Calculated properties

| crystal | symmetry | case | method | remark | result |
|---|---|---|---|---|---|
| SnGe10Si | P3m1 | - | DFT-HSE06 | - | computed gap between filled and empty levels 0.109 eV |
| TaPd11Sn4 | P4/mmm | middle pair | DFT-HSE06 | - | computed gap between filled and empty levels 0.000 eV |
| Na2H4AlO4Cl | P4/nmm | neutral Cl interstitial, 48-atom cell | DD-RSH-CAM | - | computed gap between filled and empty levels 5.321 eV; net spin moment of the cell 1 μB; largest spin moment on one atom 0.372 μB |
| Ga8PAs4Sb3 | Cm | - | revTPSS | - | computed gap between filled and empty levels 0.040 eV |
| HgZn2SSe2 | P3m1 | neutral Hg-on-Zn antisite (Hg_{Zn}) (next to 3 S and 1 Se), 24-site supercell | DFT (LDA) | - | computed gap between filled and empty levels 0.000 eV |
| Hg4S2SeTe | I-42m | As replacing Te (As_{Te}), 1 out of 4 | BEEF-vdW | - | computed gap between filled and empty levels 0.000 eV |
| InAl3B2As6 | P1 | Si replacing B (Si_{B}) (site 1 of 2), 1 out of 4 | DFT (LDA) | - | computed gap between filled and empty levels 0.000 eV |
| BaSi2 | P4332 | - | DFT-r2SCAN | - | computed gap between filled and empty levels 0.183 eV |
| AlB2P3 | P3m1 | Ge replacing P (Ge_{P}) (site 4 of 6), 1 out of 18 | DFT-HSE06 | - | computed gap between filled and empty levels 0.000 eV |
| HfTi7Al2N6 | P3m1 | - | vdW-DF3-opt1 | - | computed gap between filled and empty levels 0.000 eV |
| Cu2CdIn2Se5 | P1 | neutral Se-site vacancy (V_{Se}) (site 5 of 5), 30-site supercell | WC | - | computed gap between filled and empty levels 0.155 eV |
| Cd3Zn4O7 | Cm | - | DFT-PBEsol | doubtful: it relaxed to a cell whose proportions differ from the given one's by over 8% | computed gap between filled and empty levels 0.045 eV |
| AgInSe2 | R-3m | W replacing In (W_{In}), 1 out of 7 | MS-B86bl | - | computed gap between filled and empty levels 0.000 eV |
| MgSc2GeO6 | R3 | Sb replacing Ge (Sb_{Ge}), 14.3% Sb substitution | CAM-B3LYP | - | computed gap between filled and empty levels 4.436 eV; net spin moment of the cell 1 μB; largest spin moment on one atom 0.355 μB |
| TaIrO4 | C2/m | neutral Ir-on-Ta antisite (Ir_{Ta}), 48-site supercell | DFT-HSE06 | - | computed gap between filled and empty levels 0.704 eV; net spin moment of the cell 2 μB; largest spin moment on one atom 0.434 μB |
| monoclinic CaGe2O5 | - | Ir replacing Ca (Ir_{Ca}), 1 out of 4 | DFT (LDA) | - | computed gap between filled and empty levels 0.346 eV |